Calculated properties

Crystal, Symmetry, System, Functional, Remark, Result
Ta2Ni3Rh, Amm2, -, DFT (PBEsol), -, mean distance from Ni to its 12 nearest neighbours 2.712 Å
RhCo4(0001) slab, R-3m, 10.1 Å thick, DFT (PBEsol), -, calculated band gap 0.0 eV
Pd7CuAs2, I4/mmm, "Pb substituting for As (Pb_As), site fraction 1/6", AM05, -, density of states within about 0.4 eV of the Fermi level 0.488 states/eV per atom
InAl2Se3, C2/m, -, rev-vdW-DF2, -, volume 27 Å³ per atom
Mg4SnSe5, Imm2, -, vdW-DF2, doubtful, hole mass (harmonic mean over directions) 2.457 m_e
manganese gallate, C2/m, -, BEEF-vdW, not the ground state, net moment 0.7 μB per atom
baryte (barium sulfate), -, "(001) facet, 10.7 Å thick", r2SCAN+D3(BJ)-ATM, -, surface energy 0.5 J/m²
Li4IrO5(100) slab, I4/m, 9.9 Å thick, r2SCAN meta-GGA, doubtful: the cell's symmetry or starting geometry may have kept it from a lower structure, surface energy 1.8 J/m²